With AK13, we obtain for Sc₂NbVO₈ (I4̄m2) (lattice fixed to that of Y₂NbVO₈) a calculated smallest direct gap of 3.351 eV.
Calculations on TaCdI₄ (C2/m) with TASK (remark: doubtful: a missing or small moment may come from starting with too little spin, or none) yield a density of states within about 0.2 eV of the Fermi level of 0.615 states/eV per atom.